At the PBE+D3(BJ) level, Ta2NbSe2Te4 (Cm, #8) shows an electronic density of states near the Fermi level (within about 0.2 eV) of 0.344 states/eV per atom. At the DFT (LDA) level, MoTaW2 (P4/mmm, #123) shows an electronic density of states near the Fermi level (within about 0.2 eV) of 0.377 states/eV per atom and a mean magnitude of the group velocity on the Fermi surface of 8.168 10⁵ m/s.